Relaxed structures from a DFT study of these cases:
- the reaction Mn(CF3COO)* + Cl* + CF3COOH(g) → Mn(CF3COO)2* + HCl(g) at a top Mn atom (originally bonded to 5 Cl) on MnCl2(10-14)
- the reaction Mn(CF3COO)2* → Mn vacancy + Mn(CF3COO)2(g) at a top Mn atom (originally bonded to 5 Cl) on MnCl2(10-14)
- the reaction Mn* + 2 Cl* → Mn vacancy + MnCl2(g) at a top Mn atom (originally bonded to 5 Cl) on MnCl2(10-14)
- the reaction Mn* + 2 Cl* + 2 CF3COOH(g) → Mn vacancy + Mn(CF3COO)2(g) + 2 HCl(g) at a top Mn atom (originally bonded to 5 Cl) on MnCl2(10-14)
- the etch reaction MnCl2(s) + 2 CF3COOH(g) → Mn(CF3COO)2(g) + 2 HCl(g) of bulk MnCl2 (R-3m)
- a top Mn atom (originally bonded to 5 Cl) carrying 1 CF3COO (the surface has 1 Cl fewer) on MnCl2(10-14)
- a top Mn atom (originally bonded to 5 Cl) carrying 2 CF3COO (the surface has 2 Cl fewer) on MnCl2(10-14)

They can include metastable forms and reference structures, such as a clean host or a free molecule. Learned potentials proposed many of the starting structures, and made any amorphous part.

A slab (C4Cl46F6Mn24O4, net moment 120 μB), relaxed in r2SCAN+rVV10 with the first 18 atoms held:
84
Lattice="13.1473 0 0 5.2802 12.0403 0 0 0 27.5" pbc="T T F"
Cl 13.055 0.14 6
Cl 2.979 2.147 6
Cl 6.051 4.154 6
Cl 9.121 6.161 6
Cl 12.193 8.168 6
Cl 15.264 10.174 6
Cl 8.175 0.903 6.336
Cl 11.246 2.909 6.336
Cl 14.317 4.916 6.336
Cl 4.241 6.923 6.336
Cl 7.312 8.93 6.336
Cl 10.383 10.937 6.336
Mn 10.707 0.38 6.488
Mn 13.779 2.386 6.488
Mn 3.703 4.393 6.488
Mn 6.774 6.4 6.488
Mn 9.845 8.407 6.488
Mn 12.916 10.414 6.488
Mn 8.041 1.116 8.831
Mn 11.109 3.119 8.828
Cl 8.633 3.565 8.848
Mn 14.171 5.128 8.819
Mn 4.085 7.185 8.83
Cl 14.748 7.586 8.847
Mn 10.214 11.184 8.836
Cl 10.548 0.637 8.931
Cl 5.568 1.573 8.872
Cl 13.603 2.633 8.929
Cl 3.526 4.679 8.915
Cl 11.691 5.562 8.851
Cl 6.586 6.707 8.925
Cl 9.638 8.706 8.926
Mn 7.137 9.189 8.859
Cl 12.73 10.686 8.922
Cl 4.679 9.632 8.987
Cl 7.729 11.621 8.973
Cl 3.045 2.159 11.339
Cl 6.088 4.176 11.301
Cl 9.13 6.167 11.292
Cl 12.162 8.135 11.302
Cl 8.003 1.237 11.392
Mn 5.53 1.675 11.432
Cl 11.034 3.219 11.389
Mn 8.566 3.692 11.394
Cl 14.094 5.208 11.359
Mn 11.624 5.658 11.407
Cl 3.998 7.21 11.375
Mn 14.671 7.648 11.388
Cl 15.225 10.131 11.381
Cl 10.204 11.272 11.396
Cl 7.081 9.281 11.482
Mn 4.595 9.668 11.604
Mn 7.72 11.718 11.56
Cl 13.074 0.075 11.833
Mn 5.956 4.503 13.737
Mn 8.952 6.463 13.728
Mn 11.924 8.38 13.74
O 17.152 9.417 13.657
Mn 2.998 2.562 13.765
Mn 14.934 10.147 13.81
Cl 5.506 2.003 13.921
Cl 8.449 3.965 13.907
Cl 11.429 5.876 13.908
Cl 14.395 7.72 13.9
Cl 2.683 0.062 14.06
Cl 13.823 2.853 14.191
Cl 6.62 6.772 14.211
Cl 12.633 10.609 14.249
Mn 13.361 0.491 14.31
Cl 3.651 4.798 14.279
Cl 9.614 8.696 14.273
O 15.843 11.832 14.454
C 4.626 9.663 14.738
O 5.489 10.521 14.932
C 10.8 0.496 15.474
F 8.571 1.273 15.7
F 3.945 7.581 15.726
O 11.916 0.945 15.775
C 4.105 8.873 15.964
F 16.013 9.396 16.242
C 9.605 0.803 16.406
F 4.86 9.036 17.036
F 14.497 11.705 17.007
F 9.918 1.689 17.343

A slab (C4Cl46F6Mn24O4, net moment 120 μB), relaxed in r2SCAN+rVV10 with the first 18 atoms held:
84
Lattice="13.1473 0 0 5.2802 12.0403 0 0 0 27.5" pbc="T T F"
Cl 13.055 0.14 6
Cl 2.979 2.147 6
Cl 6.051 4.154 6
Cl 9.121 6.161 6
Cl 12.193 8.168 6
Cl 15.264 10.174 6
Cl 8.175 0.903 6.336
Cl 11.246 2.909 6.336
Cl 14.317 4.916 6.336
Cl 4.241 6.923 6.336
Cl 7.312 8.93 6.336
Cl 10.383 10.937 6.336
Mn 10.707 0.38 6.488
Mn 13.779 2.386 6.488
Mn 3.703 4.393 6.488
Mn 6.774 6.4 6.488
Mn 9.845 8.407 6.488
Mn 12.916 10.414 6.488
Mn 8.042 1.117 8.831
Mn 11.108 3.118 8.828
Cl 8.633 3.565 8.848
Mn 14.171 5.126 8.818
Mn 4.084 7.184 8.83
Cl 14.747 7.585 8.846
Mn 10.215 11.184 8.836
Cl 10.549 0.636 8.932
Cl 5.569 1.575 8.871
Cl 13.603 2.632 8.929
Cl 3.527 4.678 8.915
Cl 11.69 5.562 8.851
Cl 6.586 6.708 8.925
Cl 9.638 8.707 8.926
Mn 7.136 9.189 8.86
Cl 12.73 10.687 8.921
Cl 4.678 9.631 8.987
Cl 7.728 11.621 8.971
Cl 3.047 2.162 11.337
Cl 6.089 4.179 11.304
Cl 9.131 6.169 11.294
Cl 12.16 8.134 11.304
Cl 8.004 1.238 11.392
Mn 5.533 1.677 11.43
Cl 11.034 3.218 11.39
Mn 8.567 3.694 11.396
Cl 14.095 5.206 11.357
Mn 11.624 5.658 11.406
Cl 3.997 7.21 11.376
Mn 14.67 7.645 11.388
Cl 15.22 10.128 11.379
Cl 10.205 11.274 11.394
Cl 7.08 9.283 11.483
Mn 4.591 9.667 11.605
Mn 7.721 11.72 11.557
Cl 13.072 0.077 11.828
Mn 5.959 4.507 13.741
Mn 8.951 6.463 13.731
Mn 11.928 8.374 13.745
O 17.148 9.424 13.659
Mn 3.008 2.566 13.765
Mn 14.927 10.142 13.808
Cl 5.51 2.004 13.92
Cl 8.451 3.968 13.911
Cl 11.43 5.875 13.91
Cl 14.399 7.713 13.898
Cl 2.686 0.067 14.054
Cl 13.835 2.866 14.194
Cl 6.62 6.778 14.211
Mn 13.365 0.505 14.298
Cl 3.658 4.803 14.289
Cl 9.616 8.693 14.277
Cl 12.63 10.601 14.262
O 15.824 11.841 14.433
C 4.621 9.682 14.738
O 5.49 10.535 14.921
C 10.786 0.516 15.443
O 11.904 0.964 15.74
F 8.544 1.261 15.67
F 3.962 7.61 15.76
C 4.093 8.91 15.973
F 15.987 9.413 16.221
C 9.596 0.837 16.377
F 14.517 11.755 17.025
F 4.828 9.111 17.052
F 9.904 1.763 17.277

A slab (C4Cl46F6Mn24O4, net moment 120 μB), relaxed in r2SCAN+rVV10 with the first 18 atoms held:
84
Lattice="13.1473 0 0 5.2802 12.0403 0 0 0 27.5" pbc="T T F"
Cl 13.055 0.14 6
Cl 2.979 2.147 6
Cl 6.051 4.154 6
Cl 9.121 6.161 6
Cl 12.193 8.168 6
Cl 15.264 10.174 6
Cl 8.175 0.903 6.336
Cl 11.246 2.909 6.336
Cl 14.317 4.916 6.336
Cl 4.241 6.923 6.336
Cl 7.312 8.93 6.336
Cl 10.383 10.937 6.336
Mn 10.707 0.38 6.488
Mn 13.779 2.386 6.488
Mn 3.703 4.393 6.488
Mn 6.774 6.4 6.488
Mn 9.845 8.407 6.488
Mn 12.916 10.414 6.488
Mn 8.039 1.114 8.825
Mn 11.114 3.113 8.825
Cl 8.638 3.563 8.841
Mn 14.179 5.127 8.82
Cl 11.699 5.556 8.848
Mn 4.089 7.189 8.84
Mn 10.206 11.185 8.828
Cl 10.548 0.633 8.929
Cl 5.568 1.574 8.868
Cl 13.612 2.633 8.928
Cl 3.534 4.685 8.92
Cl 6.584 6.712 8.931
Cl 14.754 7.586 8.86
Cl 9.626 8.707 8.927
Mn 7.125 9.196 8.861
Cl 12.726 10.684 8.92
Cl 4.667 9.632 8.99
Cl 7.717 11.628 8.95
Cl 3.055 2.181 11.34
Cl 6.095 4.158 11.31
Cl 9.142 6.157 11.298
Cl 12.169 8.113 11.29
Cl 8.014 1.227 11.381
Mn 5.536 1.657 11.43
Cl 11.044 3.206 11.383
Mn 8.571 3.688 11.379
Cl 14.108 5.203 11.365
Mn 11.632 5.643 11.402
Cl 3.998 7.24 11.411
Mn 14.672 7.639 11.403
Cl 15.208 10.139 11.387
Cl 10.18 11.267 11.374
Cl 7.049 9.311 11.49
Mn 7.699 11.749 11.529
Mn 4.569 9.696 11.63
Cl 13.026 0.132 11.731
Mn 8.983 6.412 13.746
Mn 11.899 8.355 13.726
O 17.144 9.614 13.707
Mn 3.053 2.534 13.784
Mn 6.004 4.461 13.755
Mn 14.862 10.137 13.799
Cl 5.521 1.946 13.922
Cl 8.482 3.906 13.895
Cl 11.456 5.85 13.905
Cl 14.4 7.736 13.935
Cl 2.576 0.056 13.998
Mn 13.209 0.709 14.146
Cl 12.53 10.618 14.079
Cl 6.663 6.733 14.193
Cl 13.932 2.976 14.311
Cl 3.72 4.779 14.306
Cl 9.603 8.652 14.304
C 4.57 9.886 14.81
O 11.457 1.372 15.034
O 15.426 11.608 14.99
O 5.249 10.882 15.073
C 10.454 0.72 15.363
F 4.062 7.671 15.57
F 8.227 1.341 15.9
C 4.277 8.914 15.983
C 9.476 1.355 16.383
F 16.291 9.347 16.585
F 9.802 2.609 16.683
F 5.254 8.917 16.879
F 9.493 0.632 17.513

A slab (C4Cl46F6Mn24O4, net moment 120 μB), relaxed in r2SCAN+rVV10 with the first 18 atoms held:
84
Lattice="13.1473 0 0 5.2802 12.0403 0 0 0 27.5" pbc="T T F"
Cl 13.055 0.14 6
Cl 2.979 2.147 6
Cl 6.051 4.154 6
Cl 9.121 6.161 6
Cl 12.193 8.168 6
Cl 15.264 10.174 6
Cl 8.175 0.903 6.336
Cl 11.246 2.909 6.336
Cl 14.317 4.916 6.336
Cl 4.241 6.923 6.336
Cl 7.312 8.93 6.336
Cl 10.383 10.937 6.336
Mn 10.707 0.38 6.488
Mn 13.779 2.386 6.488
Mn 3.703 4.393 6.488
Mn 6.774 6.4 6.488
Mn 9.845 8.407 6.488
Mn 12.916 10.414 6.488
Mn 8.042 1.121 8.827
Mn 11.109 3.12 8.831
Mn 14.172 5.131 8.82
Mn 4.084 7.183 8.83
Mn 10.214 11.184 8.834
Cl 10.549 0.638 8.932
Cl 5.568 1.575 8.869
Cl 13.605 2.635 8.93
Cl 8.634 3.568 8.851
Cl 3.526 4.678 8.916
Cl 11.692 5.564 8.853
Cl 6.586 6.707 8.926
Cl 14.747 7.588 8.852
Cl 9.637 8.707 8.925
Mn 7.136 9.189 8.859
Cl 12.731 10.689 8.922
Cl 4.678 9.629 8.992
Cl 7.726 11.621 8.97
Cl 3.043 2.159 11.332
Cl 6.092 4.176 11.302
Cl 9.132 6.173 11.296
Cl 12.166 8.138 11.302
Cl 8.004 1.241 11.388
Mn 5.53 1.675 11.43
Cl 11.04 3.222 11.391
Mn 8.573 3.696 11.398
Cl 14.095 5.21 11.364
Mn 11.624 5.66 11.41
Cl 3.996 7.201 11.377
Mn 14.673 7.646 11.396
Cl 15.229 10.128 11.384
Cl 10.203 11.274 11.391
Cl 7.086 9.278 11.481
Mn 4.6 9.657 11.613
Mn 7.716 11.718 11.557
Cl 13.072 0.069 11.839
Mn 5.96 4.503 13.739
Mn 8.958 6.468 13.733
Mn 11.92 8.401 13.738
O 17.16 9.406 13.662
Mn 2.997 2.552 13.759
Mn 14.936 10.154 13.81
Cl 5.508 2.004 13.919
Cl 8.451 3.968 13.911
Cl 11.433 5.888 13.91
Cl 14.39 7.739 13.918
Cl 2.694 0.058 14.054
Cl 13.822 2.844 14.201
Cl 6.623 6.774 14.208
Cl 12.63 10.64 14.206
Mn 0.223 0.482 14.317
Cl 3.649 4.79 14.268
Cl 9.613 8.704 14.282
O 15.864 11.809 14.488
C 4.651 9.647 14.734
O 5.515 10.507 14.917
C 10.832 0.443 15.526
F 3.964 7.565 15.718
O 11.945 0.905 15.815
F 8.668 1.344 15.829
C 4.163 8.849 15.969
F 16.098 9.393 16.307
C 9.647 0.707 16.484
F 14.438 11.577 16.926
F 4.968 8.978 17.008
F 10.004 1.438 17.532
